{"formula": "Cu3Ga2IrO6", "sg": "C2/m", "case": "(1 3 -1) surface", "xc": "the study of adsorption in HSE06 (starting from r2SCAN's structures)", "energy of adsorption of H2O from the Heyd–Scuseria–Ernzerhof (HSE06) functional [eV]": -1.25}
{"formula": "KAgSc2V4O14", "sg": "P2_1", "case": "(1 0 0) surface, slab: large", "xc": "the study of adsorption in HSE06 (starting from r2SCAN's structures)", "energy of adsorption of H2O from the Heyd–Scuseria–Ernzerhof (HSE06) functional [eV]": -0.77}